Simulation summary

1. hexagonal WMo<sub>3</sub>Te<sub>4</sub>S<sub>4</sub> [P-6m2], at a temperature of 600 K: r²SCAN+rVV10 median speed (heat carriers along the best direction) 2.3 km/s, median lifetime (heat carriers along the best direction) 20 ps
2. orthorhombic CaGa<sub>2</sub>Te<sub>4</sub> [Cccm], at a temperature of 600 K: r²SCAN+rVV10 median speed (heat carriers along the worst direction) 1.3 km/s, median lifetime (heat carriers along the worst direction) 5.3 ps
3. monoclinic CuSeO<sub>4</sub> [C2/c], at a temperature of 600 K: r²SCAN median speed (heat carriers along the best direction) 2.4 km/s, median lifetime (heat carriers along the best direction) 5.2 ps
4. PbFCl-type CaHBr, at a temperature of 300 K: r²SCAN+rVV10 median speed (heat carriers along the worst direction) 1.1 km/s, median lifetime (heat carriers along the worst direction) 6.3 ps
5. YBr3 [R-3], at 300 K: r²SCAN+rVV10 median speed (heat carriers along the worst direction) 0.95 km/s, median lifetime (heat carriers along the worst direction) 11 ps
6. monoclinic MnGeSe<sub>4</sub> [P2/m], at a temperature of 300 K: r²SCAN+rVV10 median speed (heat carriers along the best direction) 2.1 km/s, median lifetime (heat carriers along the best direction) 13 ps
7. γ-P<sub>3</sub>N<sub>5</sub>, at a temperature of 300 K: r²SCAN median speed (heat carriers along the best direction) 6.4 km/s, median lifetime (heat carriers along the best direction) 10 ps
8. AsP3 [Pm], at 600 K: r²SCAN+rVV10 median speed (heat carriers along the best direction) 2.5 km/s, median lifetime (heat carriers along the best direction) 2.8 ps
9. tetragonal SnF<sub>4</sub> [I4/mmm], at a temperature of 300 K: r²SCAN+rVV10 median speed (heat carriers along the best direction) 3.8 km/s, median lifetime (heat carriers along the best direction) 2.3 ps
10. orthorhombic Ga<sub>5</sub>P<sub>3</sub>Te<sub>3</sub> [Pmm2], at a temperature of 300 K: r²SCAN+rVV10 median speed (heat carriers along the best direction) 1.5 km/s, median lifetime (heat carriers along the best direction) 27 ps
11. Tl2MnSnTe4 [I-42m], at 300 K: r²SCAN+rVV10 median speed (heat carriers along the best direction) 0.95 km/s, median lifetime (heat carriers along the best direction) 2.6 ps
12. monoclinic Mg<sub>2</sub>NbN<sub>3</sub> [C2/c], at a temperature of 600 K: r²SCAN median speed (heat carriers along the worst direction) 3.0 km/s, median lifetime (heat carriers along the worst direction) 7.9 ps
13. TiGeTe6 [C2/m], at 300 K: r²SCAN+rVV10 median speed (heat carriers along the best direction) 1.4 km/s, median lifetime (heat carriers along the best direction) 11 ps
14. monoclinic K<sub>3</sub>Cr<sub>11</sub>S<sub>18</sub> [C2/m], at a temperature of 600 K: r²SCAN median speed (heat carriers along the worst direction) 1.9 km/s, median lifetime (heat carriers along the worst direction) 7.8 ps
15. orthorhombic ScSbO<sub>4</sub> [Cmmm], at a temperature of 600 K: r²SCAN median speed (heat carriers along the worst direction) 2.7 km/s, median lifetime (heat carriers along the worst direction) 5.7 ps
16. tetragonal AmOBr [P4/nmm], at a temperature of 300 K: r²SCAN+rVV10 median speed (heat carriers along the worst direction) 0.80 km/s, median lifetime (heat carriers along the worst direction) 12 ps
17. VF4 [P21/c], at 300 K: r²SCAN+U+rVV10 median speed (heat carriers along the worst direction) 1.7 km/s, median lifetime (heat carriers along the worst direction) 2.6 ps
18. rhombohedral KLuS<sub>2</sub> [R-3m], at a temperature of 300 K: r²SCAN median speed (heat carriers along the worst direction) 1.7 km/s, median lifetime (heat carriers along the worst direction) 31 ps
19. 2H-AgCoO<sub>2</sub>, at a temperature of 300 K: r²SCAN+U median speed (heat carriers along the worst direction) 3.7 km/s, median lifetime (heat carriers along the worst direction) 29 ps
20. ZrTe5 [Cmcm], at 600 K: r²SCAN+rVV10 median speed (heat carriers along the worst direction) 1.4 km/s, median lifetime (heat carriers along the worst direction) 29 ps
21. CaB2S4 [Cccm], at 600 K: r²SCAN median speed (heat carriers along the worst direction) 2.4 km/s, median lifetime (heat carriers along the worst direction) 3.9 ps
22. orthorhombic TlCoUS<sub>3</sub> [Cmcm], at a temperature of 300 K: r²SCAN median speed (heat carriers along the best direction) 1.7 km/s, median lifetime (heat carriers along the best direction) 4.3 ps
23. monoclinic LaBiO<sub>2</sub>Se [P2<sub>1</sub>/m], at a temperature of 300 K: r²SCAN median speed (heat carriers along the worst direction) 1.5 km/s, median lifetime (heat carriers along the worst direction) 11 ps
24. Ba₂NbWN₅ [Cmc2₁], T = 300 K: r²SCAN median speed (heat carriers along the worst direction) 1.9 km/s, median lifetime (heat carriers along the worst direction) 22 ps
25. rhombohedral BaCo<sub>2</sub>(PO<sub>4</sub>)<sub>2</sub> [R-3], at a temperature of 600 K: r²SCAN+U median speed (heat carriers along the worst direction) 1.8 km/s, median lifetime (heat carriers along the worst direction) 4.8 ps
26. RbLiHfS3 [Cmcm], at 600 K: r²SCAN median speed (heat carriers along the best direction) 2.0 km/s, median lifetime (heat carriers along the best direction) 3.7 ps
27. hexagonal ZnWN<sub>2</sub> [P6<sub>3</sub>mc], at a temperature of 600 K: r²SCAN median speed (heat carriers along the best direction) 2.6 km/s, median lifetime (heat carriers along the best direction) 4.6 ps
28. tetragonal LaUO<sub>2</sub>Cl<sub>2</sub> [P4mm], at a temperature of 300 K: r²SCAN+U median speed (heat carriers along the best direction) 2.0 km/s, median lifetime (heat carriers along the best direction) 4.4 ps
29. triclinic Ge<sub>4</sub>Se<sub>3</sub>S [P-1], at a temperature of 600 K: r²SCAN+rVV10 median speed (heat carriers along the best direction) 1.6 km/s, median lifetime (heat carriers along the best direction) 7.4 ps
30. tetragonal Ni<sub>2</sub>WSe<sub>4</sub> [I-42m], at a temperature of 600 K: r²SCAN+rVV10 median speed (heat carriers along the best direction) 1.2 km/s, median lifetime (heat carriers along the best direction) 7.1 ps
31. trigonal BaSiTeO<sub>6</sub> [P-31c], at a temperature of 600 K: r²SCAN median speed (heat carriers along the worst direction) 2.3 km/s, median lifetime (heat carriers along the worst direction) 7.4 ps
32. orthorhombic Ca<sub>3</sub>AlAs<sub>3</sub> [Pnma], at a temperature of 600 K: r²SCAN median speed (heat carriers along the worst direction) 2.1 km/s, median lifetime (heat carriers along the worst direction) 4.3 ps